{"formula": "surface dissociation of OH* to H* + O* on Ru(10-15) precovered by oxygen (8.9 atoms nm⁻²)", "case": "A = 1.35 nm²", "xc": "harmonic transition-state theory on rev-vdW-DF2", "remark": "this method missed its lab check on clean surfaces' barriers; the layer rearranges into a higher form than its reference, and a lower one may exist; the barrier may be too high, as the path starts above the reactants' lowest state; the search may have missed a lower arrangement of the layer", "log10 of the forward rate constant in s⁻¹ at 200 °C": 0.9, "log10 of the forward rate constant in s⁻¹ at 300 °C": 3.0, "log10 of the forward rate constant in s⁻¹ at 400 °C": 4.5, "base-10 logarithm of the per-site reverse rate constant in s⁻¹ at 300 °C and unit coverages": 8.6}